[r²SCAN+rVV10] amorphous Ta2O5 with 4.7 OH/nm², reaction C5H13O3Si* + H2 → C5H14O3Si + H* at a full inhibitor layer of trimethoxy(propyl)silane (bound by Si(nPr)(OMe)3 + H* → SiC5H13O2* + CH4O; 1.6 per nm²), 1.27 nm² cell (remark: one patch of a glass that a learned potential made; the slab has a lower form): Bader atomic charge of the Ta atom taking part in the reaction, at the transition state = 2.98 e, Bader atomic charge of the O atom taking part in the reaction, at the transition state = -1.47 e